Formula  Case  Theory  Remark  Result
wurtzite ZnO co-doped with Li (8.33% of cation sites) and Sc (8.33% of cation sites)  stress-free, one quasi-random Zn40Li4Sc4O48 cell, single domain  r²SCAN  not checked against measurements  elastic modulus C11 189 GPa; elastic modulus C12 116 GPa; elastic modulus C13 96 GPa; elastic modulus C33 156 GPa; elastic modulus C44 38 GPa
wurtzite-type AlN with gallium substituted on 50% of the cation sites  stress-free, one quasi-random Al24Ga24N48 cell, single domain  r2SCAN+rVV10  not checked against measurements  elastic modulus C11 385 GPa; elastic modulus C12 139 GPa; elastic modulus C13 102 GPa; elastic modulus C33 404 GPa; elastic modulus C44 107 GPa
ZrO2:(Y,Mo) in the polar Pca2₁ phase, on 12.5% and 6.25% of cation sites respectively  stress-free, one quasi-random Zr26Y4Mo2O64 cell, single domain, axis 1 the long one and 3 along the polarization as counted from fluorite  HSE  not checked against measurements  elastic modulus C11 213 GPa; elastic modulus C22 328 GPa; elastic modulus C33 334 GPa; elastic modulus C23 96 GPa; elastic modulus C13 47 GPa; elastic modulus C12 72 GPa
wurtzite-type GaN with lutetium substituted on 8.33% of the cation sites  (0001) film at -3% biaxial strain, one quasi-random Ga44Lu4N48 cell, single domain  GGA-PBEsol  not checked against measurements  elastic modulus C11 351 GPa; elastic modulus C12 165 GPa; elastic modulus C13 117 GPa; elastic modulus C33 388 GPa; elastic modulus C44 73 GPa
wurtzite-type Al0.67Sc0.33N with yttrium substituted on 16.7% of the cation sites  (0001) film at 0% biaxial strain, one quasi-random Al24Sc16Y8N48 cell, single domain  GGA-PBEsol  not checked against measurements  elastic modulus C11 246 GPa; elastic modulus C12 149 GPa; elastic modulus C13 128 GPa; elastic modulus C33 147 GPa; elastic modulus C44 93 GPa
wurtzite-type AlN with yttrium substituted on 33.3% of the cation sites  (0001) film at +3% biaxial strain, one quasi-random Al32Y16N48 cell, single domain  DFT-LDA  not checked against measurements  elastic modulus C11 234 GPa; elastic modulus C12 119 GPa; elastic modulus C13 117 GPa; elastic modulus C33 189 GPa; elastic modulus C44 94 GPa
wurtzite-type AlN with indium substituted on 8.33% of the cation sites  (0001) film at +1% biaxial strain, one quasi-random Al44In4N48 cell, single domain  r2SCAN+rVV10  not checked against measurements  elastic modulus C11 368 GPa; elastic modulus C12 124 GPa; elastic modulus C13 105 GPa; elastic modulus C33 345 GPa; elastic modulus C44 116 GPa
Pca2₁ Hf0.5Zr0.5O2 with 3.12% Gd on cation sites and 1.56% F on anion sites  stress-free, one quasi-random Zr16Hf15GdO63F cell, single domain, axis 1 the long one and 3 along the polarization as counted from fluorite  r²SCAN  not checked against measurements  elastic modulus C11 362 GPa; elastic modulus C22 395 GPa; elastic modulus C33 387 GPa; elastic modulus C23 129 GPa; elastic modulus C13 106 GPa; elastic modulus C12 140 GPa
Pca21-phase Hf0.5Zr0.5O2 doped with 6.25% Ga and 6.25% Sc (cation-site basis) and containing 3.12% compensating O vacancies (O-site basis)  stress-free, one quasi-random Hf14Zr14Ga2Sc2O62 cell, single domain, axis 1 the long one and 3 along the polarization as counted from fluorite  r2SCAN+rVV10  not checked against measurements; a more distorted form of the stress-free polar phase is lower  elastic modulus C11 316 GPa; elastic modulus C22 369 GPa; elastic modulus C33 368 GPa; elastic modulus C23 126 GPa; elastic modulus C13 95 GPa; elastic modulus C12 121 GPa
wurtzite GaN doped with 25% Sc on the cation sites, with the dopants aligned in continuous columns along the c axis  stress-free, Ga36Sc12N48 cell, single domain  HSE  not checked against measurements  elastic modulus C11 307 GPa; elastic modulus C12 140 GPa; elastic modulus C13 116 GPa; elastic modulus C33 287 GPa; elastic modulus C44 85 GPa
wurtzite GaN co-doped with Li (4.17% of cation sites) and P (4.17% of cation sites)  stress-free, one quasi-random Ga44Li2P2N48 cell, single domain  GGA-PBEsol  not checked against measurements  elastic modulus C11 326 GPa; elastic modulus C12 121 GPa; elastic modulus C13 89 GPa; elastic modulus C33 361 GPa; elastic modulus C44 88 GPa
ZrO2:Y (Pca2₁, 6.25% cation-site substitution, 1.56% of O sites vacant for charge balance)  (001) film at 0% biaxial strain, one quasi-random Zr30Y2O63 cell, single domain, axis 1 the long one and 3 along the polarization as counted from fluorite  r2SCAN+rVV10  not checked against measurements  elastic modulus C11 357 GPa; elastic modulus C22 374 GPa; elastic modulus C33 369 GPa; elastic modulus C23 125 GPa; elastic modulus C13 112 GPa; elastic modulus C12 145 GPa
wurtzite AlN co-doped with Zn (16.7% of cation sites) and Zr (16.7% of cation sites)  (0001) film at 0% biaxial strain, one quasi-random Al32Zn8Zr8N48 cell, single domain  r2SCAN+rVV10  not checked against measurements  elastic modulus C11 314 GPa; elastic modulus C12 144 GPa; elastic modulus C13 124 GPa; elastic modulus C33 266 GPa; elastic modulus C44 93 GPa
wurtzite AlN with Zn on 8.33% of the cation sites and Si on 8.33% of the cation sites  (0001) film at -1% biaxial strain, one quasi-random Al40Zn4Si4N48 cell, single domain  DFT-LDA  not checked against measurements  elastic modulus C11 404 GPa; elastic modulus C12 157 GPa; elastic modulus C13 115 GPa; elastic modulus C33 399 GPa; elastic modulus C44 106 GPa
Hf0.5Zr0.5O2:Si (Pca2₁, Si on 6.25% of cation sites)  (001) film at -2% biaxial strain, one quasi-random Hf15Zr15Si2O64 cell, single domain, axis 1 the long one and 3 along the polarization as counted from fluorite  DFT-LDA  not checked against measurements  elastic modulus C11 408 GPa; elastic modulus C22 401 GPa; elastic modulus C33 424 GPa; elastic modulus C23 157 GPa; elastic modulus C13 139 GPa; elastic modulus C12 181 GPa
polar orthorhombic (Pca21) Hf0.75Zr0.25O2 with uncompensated vacancies on 3.12% of the O sites  stress-free, one quasi-random Hf24Zr8O62 cell, single domain, axis 1 the long one and 3 along the polarization as counted from fluorite  r²SCAN  not checked against measurements  elastic modulus C11 373 GPa; elastic modulus C22 395 GPa; elastic modulus C33 372 GPa; elastic modulus C23 126 GPa; elastic modulus C13 108 GPa; elastic modulus C12 146 GPa